Computed values

GeYSbS4 (I-4m2), on the lattice of GeInSbS4 by DFT (PBE) => average distance from each atom to its closest neighbor 2.693 Å, average distance from the Y site to its 6 nearest neighbors 2.711 Å
Hf2GeSiO8 (Cmm2), +3.6% shear strain between [001] and [100] by DFT (r2SCAN) => average distance from each atom to its closest neighbor 1.868 Å, d_min(O–first shell) 1.771 Å, d_max from O to its first coordination shell 2.091 Å
MgNb2O5 (Cmcm), on the lattice of MgTi2O5 by DFT (PBEsol) => average distance from each atom to its closest neighbor 1.922 Å, average distance from the Nb site to its 6 nearest neighbors 2.032 Å
orthorhombic RbHClF (Ima2, No. 46), lattice parameters set to CsHClF values by DFT (PBEsol) => average distance from each atom to its closest neighbor 1.715 Å, average distance from the Rb site to its 12 nearest neighbors 3.470 Å
Gd2Co7-type La2Ni7, (0001) biaxial strain, ε_∥ = +2%, ε_⊥ = 0 by DFT (PBEsol) => average distance from each atom to its closest neighbor 2.551 Å, d_min(Ni–first shell) 2.441 Å, d_max from Ni to its first coordination shell 2.876 Å
cubic Ru3Pt (Pm-3m, No. 221), lattice parameters set to Fe3Pt values by DFT (PBEsol) => average distance from each atom to its closest neighbor 2.594 Å, average distance from the Ru site to its 12 nearest neighbors 2.594 Å
monoclinic Ga2AsSb (Cm, No. 8), lattice parameters set to Al2AsSb values by DFT (PBEsol) => average distance from each atom to its closest neighbor 2.638 Å, average distance from the Ga site to its 6 nearest neighbors 2.806 Å
rhombohedral AlF3 (R-3c, No. 167), lattice parameters set to RhF3 values by DFT (PBE) => average distance from each atom to its closest neighbor 1.854 Å, average distance from the Al site to its 6 nearest neighbors 1.854 Å
hexagonal Li2MnV3O8 (P63mc, No. 186), +3% [1-100]/[0001] shear strain by DFT (PBE) => average distance from each atom to its closest neighbor 1.917 Å, d_min(O–first shell) 1.806 Å, d_max from O to its first coordination shell 2.286 Å
monoclinic ZrTiO4 (Pc, No. 7), +1.8% [001]/[010] shear strain by DFT (PBEsol) => average distance from each atom to its closest neighbor 1.911 Å, d_min(Ti–first shell) 1.832 Å, d_max from Ti to its first coordination shell 2.090 Å
Nb2SeTe3, sheet, +1.6% uniaxial strain along the shortest lattice vector, other dimensions fixed by DFT (PBEsol) => average distance from each atom to its closest neighbor 2.671 Å, thickness t measured between outermost atomic centres 3.735 Å, d_min(Se–first shell) 2.558 Å, d_max from Se to its first coordination shell 2.568 Å
alpha-Si3N4 (P31c, No. 159), (11-20) biaxial strain, ε_∥ = +2.4%, ε_⊥ = 0 by DFT (PBE) => average distance from each atom to its closest neighbor 1.764 Å, d_min(Si–first shell) 1.755 Å, d_max from Si to its first coordination shell 1.793 Å
orthorhombic Mg2Cd3Te5 (Imm2, No. 44), lattice parameters set to Mg2Zn3Te5 values by DFT (PBEsol) => average distance from each atom to its closest neighbor 2.677 Å, average distance from the Cd site to its 4 nearest neighbors 2.704 Å
ZrSnSe4, sheet, strained -1% along both in-plane axes by DFT (PBEsol) => average distance from each atom to its closest neighbor 2.677 Å, thickness t measured between outermost atomic centres 3.235 Å, d_min(Se–first shell) 2.666 Å, d_max from Se to its first coordination shell 2.766 Å
L12 NbRh3, lattice parameters set to HfRh3 values by DFT (PBEsol) => average distance from each atom to its closest neighbor 2.750 Å, average distance from the Nb site to its 12 nearest neighbors 2.750 Å
tetragonal HfWO4 (P-4m2, No. 115), lattice parameters set to HfZrO4 values by DFT (PBE) => average distance from each atom to its closest neighbor 2.062 Å, average distance from the W site to its 4 nearest neighbors 2.046 Å
tetragonal Sn2STe (P4/mmm, No. 123), lattice parameters set to Ge2STe values by DFT (PBE) => average distance from each atom to its closest neighbor 2.877 Å, average distance from the Sn site to its 6 nearest neighbors 2.877 Å
cubic TbAs (Fm-3m, No. 225), (001) biaxial strain, ε_∥ = -2.25%, ε_⊥ = 0 by DFT (PBEsol) => average distance from each atom to its closest neighbor 2.815 Å, d_min(Tb–first shell) 2.815 Å, d_max from Tb to its first coordination shell 2.879 Å
monoclinic VSnSSe3 (Pm, No. 6), lattice parameters set to VPtSSe3 values by PBE+D3(BJ) => average distance from each atom to its closest neighbor 2.449 Å, average distance from the Sn site to its 6 nearest neighbors 2.616 Å
HfNbSn2S8 (Cm), +1% biaxial strain in the (100) plane, other dimensions held by PBE+D3(BJ) => average distance from each atom to its closest neighbor 2.515 Å, d_min(Hf–first shell) 2.536 Å, d_max from Hf to its first coordination shell 2.594 Å
monoclinic Co3Pd2Si10 (C2/m, No. 12), lattice parameters set to Co3Ni2Si10 values by DFT (PBEsol) => average distance from each atom to its closest neighbor 2.236 Å, average distance from the Pd site to its 8 nearest neighbors 2.387 Å
RhSb3 skutterudite, lattice parameters set to CoSb3 values by DFT (r2SCAN) => average distance from each atom to its closest neighbor 2.555 Å, average distance from the Rh site to its 6 nearest neighbors 2.555 Å
trigonal In3NAs2 (P3m1, No. 156), lattice parameters set to In3NP2 values by DFT (r2SCAN) => average distance from each atom to its closest neighbor 2.357 Å, average distance from the As site to its 4 nearest neighbors 2.523 Å
HfSnSe4, sheet, +2% uniaxial strain along the shortest lattice vector, other dimensions fixed by DFT (PBE) => average distance from each atom to its closest neighbor 2.713 Å, thickness t measured between outermost atomic centres 3.156 Å, d_min(Se–first shell) 2.699 Å, d_max from Se to its first coordination shell 2.810 Å
tetragonal Ti2S2Te (I41md, No. 109), lattice parameters set to Ga2S2Te values by DFT (PBE) => average distance from each atom to its closest neighbor 2.413 Å, average distance from the Ti site to its 4 nearest neighbors 2.435 Å
trigonal Cd2HgTe3 (P3m1, No. 156), +0.75% [1-100]/[11-20] shear strain by DFT (r2SCAN) => average distance from each atom to its closest neighbor 2.840 Å, d_min(Hg–first shell) 2.845 Å, d_max from Hg to its first coordination shell 2.847 Å
rhombohedral CdCl2 (R-3m, No. 166), lattice parameters set to CdBr2 values by PBE+D3(BJ) => average distance from each atom to its closest neighbor 2.689 Å, average distance from the Cl site to its 3 nearest neighbors 2.689 Å
trigonal Ta4WVC6 (P3m1, No. 156), (0001) biaxial strain, ε_∥ = -3.6%, ε_⊥ = 0 by DFT (PBE) => average distance from each atom to its closest neighbor 2.142 Å, d_min(V–first shell) 2.081 Å, d_max from V to its first coordination shell 2.086 Å
monoclinic Hf3CN2 (P2/m, No. 10), (100) biaxial strain, ε_∥ = +3%, ε_⊥ = 0 by DFT (r2SCAN) => average distance from each atom to its closest neighbor 2.286 Å, d_min(Hf–first shell) 2.270 Å, d_max from Hf to its first coordination shell 2.362 Å
orthorhombic MgSnO2I2 (Pmm2, No. 25), lattice parameters set to MgGeO2I2 values by PBE+D3(BJ) => average distance from each atom to its closest neighbor 2.305 Å, average distance from the Sn site to its 4 nearest neighbors 2.088 Å
orthorhombic VNbSe4 (Cmmm, No. 65), (001) biaxial strain, ε_∥ = +2%, ε_⊥ = 0 by DFT (PBEsol) => average distance from each atom to its closest neighbor 2.488 Å, d_min(V–first shell) 2.438 Å, d_max from V to its first coordination shell 2.550 Å
AgCo2Ni (Pmm2), on the lattice of RhCo2Ni by DFT (PBE) => average distance from each atom to its closest neighbor 2.473 Å, average distance from the Ag site to its 12 nearest neighbors 2.584 Å